Calculated properties

Within r2SCAN+rVV10, a Cl atom (bonded to Cl, and to N and Hf of the surface) of intact adsorbed Cl2 on aminated monoclinic HfO₂(001) (bridging NH₂: 3.8 nm⁻², bridging OH: 3.8 nm⁻²) (coverage 0.95 per nm²) (remark: the surface is metastable, as it has a lower form; at best metastable, as a reacted form is lower; a bond of the surface opens) is found to have an internuclear distance of the chlorine-chlorine bond of 2.32 Å, a Cl–N bond length to the surface of 2.09 Å, a Cl–Hf bond length to the surface of 2.70 Å and a z coordinate relative to the highest non-hydrogen atom of the slab without adsorbate of 1.4 Å.